DD-PBE0 run on H interstitial in amorphous In-W-O (In:W = 5:1) (remark: a learned potential made the glass; leaves out levels buried in the valence band) finished: site-to-site standard deviation of the filled Kohn-Sham H level, q = -1 = 0.22 eV
DD-PBE0 run on H interstitial in amorphous In-La-O (In:La = 5:1) (remark: a learned potential made the glass; leaves out levels buried in the valence band) finished: site-to-site standard deviation of the filled Kohn-Sham H level, q = -1 = 0.29 eV